[PBEsol] SiO₂(101) (α-cristobalite, 4.9 single silanols/nm²), band of the Si-O stretch of OH bonded to Si (mixed with the motion of the slab's own bonds; 3 modes per cell) at the reacting site after the step O-H* + SiMe3(NMe2) → O-SiMe3* + HNMe2, 1.6 nm² cell (remark: the product may have lower forms): mean bond distance of the stretching bonds = 1.632 Å
[RPBE//rev-vdW-DF2] dissociation of adsorbed Al(CH₃)₂Cl into adsorbed Al(CH₃)₂ and Cl on N(CH₃)₂-precovered Al/Sc-terminated Al₃Sc(111) (4.3 N(CH₃)₂/nm²), 1.16 nm² cell (remark: the surface itself rearranges; the layer rearranges into a higher form than its reference, and a lower one may exist; an adsorbed state may be short-lived; the barrier may be far too high, as the path may not begin at the reactant's lowest pose; a lower path, on which other bonds change too, may exist; the reactant is unbound in this method, so this means little): barrier height from the adsorbed reactant to the transition state = 1.72 eV
[rev-vdW-DF2] the reaction cyclo[C(CH3)(NCH3)N(CH3)SiH2]* → SiH2N(C(CH3)(NCH3))(CH3)* on Ni/Si-terminated NiSi(010) (axes b < a < c) (remark: not checked against measurements; a bond is so stretched that an adsorbate may be little more than its pieces): reaction energy with each species adsorbed separately = -0.90 eV
[HSE06 ΔSCF on r2SCAN geometries] In-Ga-Zn oxide (amorphous, 2:1:3 metal atomic ratio), O atom (neighbours Ga at 1.81 Å (which has 4 O), Zn at 2.05 Å (4 O), In at 2.16 Å (6 O)), defect-free, quenched sample 5 (remark: not checked against measurements; a learned potential made the glass): core-electron binding energy shift ΔCEBE of O 1s from the O mean in the defect-free film = -0.19 eV
[TASK] interstitial O near the interface of amorphous Al2O3 on amorphous InGaZnO4, 4.1 Å into the amorphous InGaZnO4 from interface 2, bonded to 1 Ga + 1 O + 1 Zn at charge 0, bonded to 1 Al + 2 In + 1 Zn at charge -2 (remark: one site in one model; includes a wider rearrangement of the stack; not converged with the cell's size; its depth differs with its charge; the same calculation in HSE06 missed its lab check): 0/-2 trap level above the valence band edge of amorphous InGaZnO₄ = 0.41 eV
[DD-r2SCAN] β-Ga2O3 (C2/m), C on O's site next to interstitial H, on the O site with 3 Ga neighbours at a mean 1.91 Å, net spin 1 μB at charge +2 and 0 μB at charge +1, in a metastable form at charge +1 (remark: it has rearranged away from the named sites; one charge is never the lowest (negative U); the host also self-traps holes; such values missed their lab check): free-to-bound emission linewidth at 0 K (hole capture in charge state +1) = 0.50 eV
[r2SCAN+rVV10 with HSE06 band edges] GeAsSe (Pnna), interstitial Mn (remark: a lower state may be missing; less sure for a partly filled d or f shell; a charge may not be stable): (2+/+) thermodynamic transition level above the valence band edge = 1.53 eV, (2+/+) thermodynamic transition level below the conduction band edge = 0.74 eV, (+/0) thermodynamic transition level above the valence band edge = 1.53 eV, (+/0) thermodynamic transition level below the conduction band edge = 0.74 eV, (0/-) thermodynamic transition level above the valence band edge = 2.01 eV, (0/-) thermodynamic transition level below the conduction band edge = 0.26 eV
[ωB97M-V//ωB97X-D3(BJ)] gas-phase oxidative addition Rh(hfac)(CO) + N2H4 → Rh(hfac)(NH2)2(CO), hfac: hexafluoroacetylacetonate (remark: this method missed its lab check on activation energies; spin-contaminated): enthalpy barrier at 298 K with respect to the free reactants on the singlet potential energy surface = 35.5 kJ mol⁻¹
[HISS] an O vacancy with added N near the interface of amorphous Al2O3 on monolayer WSe2, 1.7 Å into the amorphous Al2O3 from interface 1 (remark: one site in one model; not checked against measurements): N binding energy at fixed charge state q = +1 (free-atom reference, positive = bound) = 4.28 eV, N binding energy at fixed charge state q = 0 (free-atom reference, positive = bound) = 4.48 eV, energy released on binding a free N atom, Fermi level at the middle of the monolayer WSe₂ band gap = 5.51 eV, binding energy of N relative to the free atom (positive = bound), Fermi energy at the conduction band edge of monolayer WSe₂ = 6.42 eV
[PBEsol ΔSCF on r2SCAN+rVV10 geometries] bare MgO(100), Si atom (bonded to 2 H and 2 I, and to O of the surface) of intact adsorbed SiH2I2, coverage 0.71 per nm² (remark: its lab check passed, but had no case like this): binding energy E_b of the silicon 2p3/2 level with respect to the vacuum level of the surface without adsorbates (calibrated to one measured line) = 105.95 eV
[HSE06 on r2SCAN geometries] amorphous In-Ga-O with In:Ga = 2:1, Ga atom (bonded to 4 O at 1.82 to 1.94 Å) (the higher in coupling of 2 such), defect-free, quenched sample 5 (remark: such values missed their lab check; a learned potential made the glass): ⁷¹Ga quadrupole coupling constant (C_Q) = 27.9 MHz
[optB88-vdW//rev-vdW-DF2] Hf(CpH)(NH2)Cl adsorbed on Hf/N-terminated HfN(100) (remark: the same calculation in rev-vdW-DF2 missed its lab check): formation energy relative to Hf(s), CH₄(g), HCl(g), NH₃(g) and H₂(g) = 0.07 eV
[PW6B95-D3(BJ)//ωB97X-D3(BJ)] the gas-phase abstraction Mo((CH3)3CN)2(N(CH3)2)2 + CH3 → Mo(CH3C(CH2)(CH3)N)((CH3)3CN)(N(CH3)2)2 + CH4 (remark: the same calculation in ωB97M-V missed its lab check on transition metals' reaction enthalpies; a species has a lower, rearranged form): Δ_rH(298 K) = -13.5 kJ mol⁻¹
[optB86b-vdW on r2SCAN geometries] Ta4N3 (I4/mmm), Na on Ta's site, vacancy-ordered rock-salt structure, the lowest of the inequivalent sites (remark: not checked against measurements): Na impurity formation energy, referenced to bulk Na and bulk Ta = 0.87 eV
[r2SCAN+rVV10] Si(100)-(2×1) with every dimer capped by one OH and one H, the OH groups aligned on one side of the row, surface O atom (bonded to Si, and to Hf of the adsorbate; 0.2 Å above the adsorbate-free surface's top heavy atom) beside reacted Hf(NEt2)4 (turned into C16H41HfN4 (with H from the slab, on O)), coverage 0.42 per nm² (remark: the surface is metastable, as it has a lower form; other products may be lower): O–Si bond length = 1.62 Å, length of the O-Hf bond to the adsorbed species = 2.08 Å
[r2SCAN] tantalum heminitride (Ta₂N) (P3̄1m), yttrium substitutional on tantalum (YTa) (remark: not checked against measurements): Y impurity formation energy, referenced to bulk Y and bulk Ta = 0.51 eV